DFT results

[r2SCAN0] Ga2AlP3 in P3m1, +1% biaxial strain in the (0001) plane: computed band gap Eg = 3.07 eV
[PET-OMat-S (machine-learned potential)] ReTiB2 in Amm2: softest optical mode frequency at q = 0 (negative if unstable) = 218.9 cm^-1
[MS2] Cu3Rh2Pt in P3m1, on the lattice of Ru3Rh2Pt: total magnetic moment per atom = 0.19 μ_B/atom
[SOGGA] ordered Sc0.75Ga0.25N in Cmmm, -0.5% biaxial strain in the (010) plane: mean atomic volume = 10.7 Å³/atom
[HSE06] PtAu3Al8 in Pm-3m: compression modulus = 118 GPa
[revTPSS] PbMgSnTe3 in Imm2 (remark: doubtful: the gap is so narrow that the bands may be crossed or inverted): computed band gap Eg = 0.12 eV
[SOGGA] Ba3Se2Te in P-3m1, on the lattice of Sr3Se2Te: computed smallest valence-to-conduction band gap at the same k-point = 1.296 eV
[SevenNet-l3i5 (machine-learned potential)] TiAgCu in I4mm: formation enthalpy = -0.01 eV atom⁻¹
[LDA] PbB2ZrS6 in R-3: electron band mass = 0.34 m_0
[PBEsol] Cd3WN4 in I-42m: mean atomic volume = 15.0 Å³/atom
[CHGNet 0.3.0 (machine-learned potential)] W2AuPd3 in Pmm2: mean atomic volume = 15.7 Å³/atom
[r2SCAN+SOC] BaRh2Sn in R-3m, +0.75% uniaxial strain along [0001]: mean atomic volume = 25.5 Å³/atom
[LDA] Mg2Sn2Se3Te in Cm, -2% biaxial strain in the (100) plane: computed smallest valence-to-conduction band gap at the same k-point = 0.696 eV
[r²SCAN] ordered In0.8Al0.2P0.8Sb0.2 in Imm2, +0.75% uniaxial strain along [010] (remark: without LO-TO splitting): highest optical phonon frequency at Γ = 391 cm^-1
[r²SCAN] KSbS2 in C2/c, +1.5% uniaxial strain along [010]: mean atomic volume = 30.1 Å³/atom
[LDA] Ge3Si2C in I-4m2, -0.5% biaxial strain in the (001) plane: computed band gap Eg = 0.00 eV
[PET-OMat-S (machine-learned potential)] Ge2Nb4GaSiSb4 in I-42m: formation enthalpy = -0.34 eV atom⁻¹
[PET-OMat-S (machine-learned potential)] HgMn3Se3Te in P3m1 (remark: not the ground state): mean atomic volume = 28.5 Å³/atom
[N12] SnGeSi8 in Cm: mean atomic volume = 20.8 Å³/atom
[optPBE-vdW] FeRh3Al2 in P4/mmm, +1.5% uniaxial strain along [100]: total magnetic moment per atom = 0.68 μ_B/atom
[LDA] BiPTe2IBr in Pm (remark: doubtful: it includes the strain energy of another functional's geometry): E_mix (ref. BiPTe2I2 and BiPTe2Br2, both Pm) = 4.314 meV atom⁻¹
[r²SCAN] TiCoGe2Si2 in R3m: a = 3.692 angstrom, unit-cell edge length c = 23.36 angstrom, mass density = 5.567 g/cm3, average nearest-neighbour interatomic distance = 2.374 angstrom
[HSE06] HgZn2Se3 in Cc: formation enthalpy = -0.68 eV atom⁻¹
[PBEsol] TaPtNi2 in I4/mmm: D(E) averaged from about 0.2 eV below to about 0.2 eV above EF = 0.404 states/eV per atom, avg. Fermi velocity vF = 4.344 10⁵ m/s, Voigt–Reuss–Hill shear modulus = 108.2 GPa, Hill-averaged Young's modulus = 285.1 GPa, c11 = 377.1 GPa, c12 = 232.4 GPa